Simulation summary

* Al(CH3)3* → Al(CH3)2* + CH3* on Rh(211) precovered with 5.6 Cl atoms/nm², A = 1.07 nm²: harmonic transition-state theory on r2SCAN+rVV10//rev-vdW-DF2 (remark: the same calculation in rev-vdW-DF2 missed its lab check on clean surfaces' barriers; the saddle has no imaginary mode on a rigid slab; the layer rearranges into a higher form than its reference, and a lower one may exist; the slab's lower magnetic state isn't used; may be too fast, as any rise to the separated fragments isn't counted) log10 γ (reaction probability per gas-phase collision with the surface, no blocking by the layer, 300 °C) 0.0
* splitting of surface-bound HCHO into surface-bound HCO and H on the ruthenium (0001) surface already carrying 1.9 cyclopentadienyl ligands per square nanometer, A = 1.59 nm²: harmonic transition-state theory on optB88-vdW//rev-vdW-DF2 (remark: the same calculation in rev-vdW-DF2 missed its lab check on clean surfaces' barriers; any barrier to entering the layer is left out; may be too fast, as any rise to the separated fragments isn't counted; a reactant or product has no intact minimum) log10 γ (reaction probability per gas-phase collision with the surface, no blocking by the layer, 300 °C) 0.0
* *HCOOH → *HCOO + *H on N(CH3)2*-precovered Mo(110), 4.5 N(CH3)2* nm⁻², A = 1.12 nm²: harmonic transition-state theory on optB88-vdW//rev-vdW-DF2 (remark: the same calculation in rev-vdW-DF2 missed its lab check on clean surfaces' barriers; the barrier may be too high, as the path starts above the reactants' lowest state; the layer rearranges into a higher form than its reference, and a lower one may exist; any barrier to entering the layer is left out) log10 γ (reaction probability per gas-phase collision with the surface, no blocking by the layer, 300 °C) 0.0
* the reaction HCOOH* → CHOH* + O* on Ir(111) precovered with 1.9 acac per nm², 1.61 nm² cell, acac: acetylacetonate: harmonic transition-state theory on RPBE//rev-vdW-DF2 (remark: any barrier to entering the layer is left out) log10 γ (reaction probability per gas-phase collision with the surface, no blocking by the layer, 300 °C) -15.1
* the reaction Ti(N(CH3)2)2Cl2* → Ti(CH3NCH2)(N(CH3)2)Cl2* + H* on Si-terminated C54-TiSi2(111) precovered with 5.1 I per nm², 1.36 nm² cell: harmonic transition-state theory on RPBE//rev-vdW-DF2 (remark: may be too fast, as any rise to the separated fragments isn't counted) log10 γ (reaction probability per gas-phase collision with the surface, no blocking by the layer, 300 °C) -22.4
* *Co(CO)3(NO) decomposition to *Co(CO)3 + *NO over the Si-terminated (111) facet of CoSi2 already covered by 5.4 I adatoms per nm², A = 1.12 nm²: harmonic transition-state theory on RPBE//rev-vdW-DF2 (remark: only an estimate, as no saddle converged; may be too fast, as any rise to the separated fragments isn't counted) log10 γ (reaction probability per gas-phase collision with the surface, no blocking by the layer, 300 °C) -29.8
* the reaction Al(CH3CH(CH2)CH3)3* → Al(CH3CH(CH2)CH3)2* + CH3CH(CH2)CH3* on Al/Ni-terminated NiAl(110) precovered with 6.1 Cl per nm², 1.64 nm² cell: harmonic transition-state theory on RPBE//rev-vdW-DF2 (remark: the saddle has no imaginary mode on a rigid slab; the layer rearranges into a higher form than its reference, and a lower one may exist; the search may have missed a lower arrangement of the layer; the saddle is mainly another motion than the bond's breaking; may be too fast, as any rise to the separated fragments isn't counted) log10 γ (reaction probability per gas-phase collision with the surface, no blocking by the layer, 300 °C) -23.6
* elementary step SiCl4* → SiCl3* + Cl* on CoSi(100) (Co/Si termination) precovered with 6.8 Cl nm⁻², A = 1.17 nm²: harmonic transition-state theory on RPBE//rev-vdW-DF2 (remark: the surface itself rearranges; the layer rearranges into a higher form than its reference, and a lower one may exist; DFT didn't follow the whole path; may be too fast, as any rise to the separated fragments isn't counted) log10 γ (reaction probability per gas-phase collision with the surface, no blocking by the layer, 300 °C) -36.1
* *AlH(CH3)2 decomposition to *AlH(CH3) + *CH3 over the Al-terminated (110) facet of Al3Ti already covered by 15.0 F adatoms per nm², A = 1.4 nm²: harmonic transition-state theory on r2SCAN+rVV10//rev-vdW-DF2 (remark: the same calculation in rev-vdW-DF2 missed its lab check on clean surfaces' barriers; the layer has a lower arrangement that the search missed; the barrier may be too high, as the path starts above the reactants' lowest state; the saddle has no imaginary mode on a rigid slab; the surface itself rearranges; the layer rearranges into a higher form than its reference, and a lower one may exist; may include a further rebuilding of the surface; the saddle is mainly another motion than the bond's breaking) log10 γ (reaction probability per gas-phase collision with the surface, no blocking by the layer, 300 °C) -11.2
* reaction Ni(EtCp)2* → Ni(cyclo[C(CHCH3)CHCHCHCH])(EtCp)* + H* on Ni/Si-terminated NiSi(111) precovered with 1.3 (EtCp) per nm², A = 1.54 nm²: harmonic transition-state theory on RPBE//rev-vdW-DF2 (remark: any barrier to entering the layer is left out) log10 γ (reaction probability per gas-phase collision with the surface, no blocking by the layer, 300 °C) -10.9
* the reaction ScCp2Cl* → Sc(cyclo[CCHCHCHCH])CpCl* + H* on Al/Sc-terminated Al3Sc(111) precovered with 2.5 (Cp) per nm², 2.03 nm² cell: harmonic transition-state theory on optB88-vdW//rev-vdW-DF2 (remark: the same calculation in rev-vdW-DF2 missed its lab check on clean surfaces' barriers; the surface itself rearranges; any barrier to entering the layer is left out; may be too fast, as any rise to the separated fragments isn't counted) log10 γ (reaction probability per gas-phase collision with the surface, no blocking by the layer, 300 °C) -4.4
* NbI5* → NbI4* + I* step on Si-terminated NbSi2(10-12) at a CH3 precoverage of 6.5 nm⁻², A = 1.53 nm²: harmonic transition-state theory on optB88-vdW//rev-vdW-DF2 (remark: the same calculation in rev-vdW-DF2 missed its lab check on clean surfaces' barriers; the barrier may be far too high, as the path may not begin at the reactant's lowest pose; the surface itself rearranges; the layer rearranges into a higher form than its reference, and a lower one may exist; may include a further rebuilding of the surface; may be too fast, as any rise to the separated fragments isn't counted) log10 γ (reaction probability per gas-phase collision with the surface, no blocking by the layer, 300 °C) -14.9